1. polar orthorhombic (Pca21) Hf0.5Zr0.5O2 with La on 6.25% of the cation sites and compensating vacancies on 1.56% of the O sites, (111) film at -1% biaxial strain, one quasi-random Hf15Zr15La2O63 cell, uniform polarization reversal with the polar and spacer layers swapping roles: DFT (r2SCAN) (remark: not checked against measurements) switching barrier Eb 53.4 meV per formula unit, energy difference between the reversed and initial states at fixed dopant positions 30.5 meV per formula unit, Ps = ΔP/2 along the c axis 46.8 μC cm⁻²